Simulation summary

ordered Mg0.5Zn0.5O [Pmn2_1, no. 31] | LDA | mean atomic volume 12.0 Å3/atom
Ag2NiCu [P4/mmm, no. 123] | r²SCAN | theoretical density 9.995 g/cm^3 | average nearest-neighbour interatomic distance 2.667 angstrom | cell length a 2.783 angstrom | c-axis length 7.248 angstrom | average Ag-site bond length (14 nearest neighbors) 2.842 angstrom
In2SnSe5 [P1] | r²SCAN | electron effective mass m* 0.22 m0
In2GaAlSb3As [P1, no. 1] | r²SCAN | lowest optical phonon frequency at Γ (imaginary shown as negative) 52.12 cm⁻¹
La2Pd2O5 [P42/m], +4.5% shear strain between [001] and [110] | AM05 | calculated minimum direct energy gap 1.261 eV
Ga5P4Sb [R3m] | PBEsol | formation energy per atom -0.30 eV per atom
Ba2SrCaS4 [P2/m], +1.5% uniaxial strain along [100] | sX-LDA | mean atomic volume 27.9 Å3/atom
TlSe-type KInS2 | r²SCAN | formation energy per atom -1.14 eV per atom